* GeO2/Ge(001) interface, interstitial H (charge +1; 7.3 Å into the Ge from the interface; nearest its centre are H at 0.0 Å, Ge at 1.7 Å and Ge at 1.7 Å) in a stack: PBEsol on HSE06 geometries (remark: atoms' shifts narrowly missed their lab check; one small model of the interface) defect-induced initial-state Ge 2p binding-energy shift averaged over 2 atoms 1.7 Å from the defect center 0.63 eV, defect-induced initial-state Ge 2p binding-energy shift averaged over 2 atoms 3.1 Å from the defect center 0.27 eV, defect-induced initial-state Ge 2p binding-energy shift averaged over 2 atoms 3.2 Å from the defect center 0.28 eV, defect-induced initial-state Ge 2p binding-energy shift averaged over 2 atoms 3.3 Å from the defect center 0.29 eV, defect-induced initial-state Ge 2p binding-energy shift averaged over 2 atoms 4.0 Å from the defect center 0.22 eV, defect-induced initial-state Ge 2p binding-energy shift averaged over 3 atoms 4.1 Å from the defect center 0.23 eV